Computed values

We ran r²SCAN on Pd$_{4}$Zn$_{8}$In (space group Pmm2, #25) and found that its real part of the dielectric constant at a wavelength of 633 nm is -12 and its imaginary permittivity ε″ at 633 nm is 12. We ran r²SCAN on Sr$_{2}$Au$_{4}$SnSi$_{3}$ (space group P-4m2, #115) and found that its real part of the dielectric constant at a wavelength of 633 nm is -3.7 and its imaginary permittivity ε″ at 633 nm is 11. When RaSrPdO2F2 (space group I4mm) is calculated with r²SCAN, the real part of the dielectric constant at a wavelength of 633 nm is 3.3 and the imaginary permittivity ε″ at 633 nm is 1.0. We ran r²SCAN on HfV$_{4}$W (space group F-43m, #216) and found that its real part of the dielectric constant at a wavelength of 633 nm is 6.5 and its imaginary permittivity ε″ at 633 nm is 41. We ran r²SCAN on Sc$_{3}$Co$_{2}$Ge$_{3}$ (space group Cmcm, #63) and found that its real part of the dielectric constant at a wavelength of 633 nm is 2.6 and its imaginary permittivity ε″ at 633 nm is 18. We ran r²SCAN on Ca$_{2}$ZrPd$_{9}$ (space group P4/mmm, #123) and found that its real part of the dielectric constant at a wavelength of 633 nm is 11 and its imaginary permittivity ε″ at 633 nm is 25. We ran r²SCAN+rVV10 on RbCuZrTe₂S (space group Cmcm) and found that its real part of the dielectric constant at a wavelength of 633 nm is 13 and its imaginary permittivity ε″ at 633 nm is 6.4. We ran r²SCAN on Zr$_{4}$In$_{2}$N (space group I4$_{1}$/amd, #141) and found that its real part of the dielectric constant at a wavelength of 633 nm is 6.5 and its imaginary permittivity ε″ at 633 nm is 24. When ScMn$_{2}$BC (space group Cmcm, #63) is calculated with r²SCAN, the real part of the dielectric constant at a wavelength of 633 nm is 3.3 and the imaginary permittivity ε″ at 633 nm is 24. We ran r²SCAN on ZrTi$_{2}$Ru (space group P4/mmm, #123) and found that its real part of the dielectric constant at a wavelength of 633 nm is 0.41 and its imaginary permittivity ε″ at 633 nm is 29. We ran r²SCAN on Nb2PdGa (space group P4/mmm) and found that its real part of the dielectric constant at a wavelength of 633 nm is -8.8 and its imaginary permittivity ε″ at 633 nm is 19. When CuAu2Zn (space group P4/mmm) is calculated with r²SCAN, the real part of the dielectric constant at a wavelength of 633 nm is -15 and the imaginary permittivity ε″ at 633 nm is 2.9. We ran r²SCAN on MgTi$_{3}$Rh$_{4}$ (space group R-3m, #166) and found that its real part of the dielectric constant at a wavelength of 633 nm is 9.1 and its imaginary permittivity ε″ at 633 nm is 17. When Tb$_{2}$RuB$_{6}$ (space group Pbam, #55) is calculated with r²SCAN, the real part of the dielectric constant at a wavelength of 633 nm is 14 and the imaginary permittivity ε″ at 633 nm is 17. When Ti$_{6}$AuSb$_{2}$ (space group P-62m, #189) is calculated with r²SCAN, the real part of the dielectric constant at a wavelength of 633 nm is -1.6 and the imaginary permittivity ε″ at 633 nm is 21. When Y$_{6}$C$_{2}$Te$_{3}$Se (space group C2/m, #12) is calculated with r²SCAN, the real part of the dielectric constant at a wavelength of 633 nm is 9.8 and the imaginary permittivity ε″ at 633 nm is 7.2.